Computed values

Calculations on monoclinic MnAu$_5$Ag$_4$ (P2/m, No. 10) with BEEF-vdW (remark: not the ground state) yield a magnetization M of 0.42 μB per atom.

Calculations on orthorhombic RhAsS (Pmn2$_1$, No. 31) with DFT-PBEsol yield a polycrystalline shear modulus in the Voigt-Reuss-Hill approximation of 85.29 GPa, a Hill-averaged Young's modulus of 217.1 GPa, an isotropic Poisson ratio (VRH) of 0.273, a polycrystalline longitudinal elastic wave velocity v$_l$ of 6.216 km s⁻¹, a v$_t$ (polycrystal) of 3.475 km s⁻¹ and an elastic Debye temperature θ$_D$ of 452.9 K.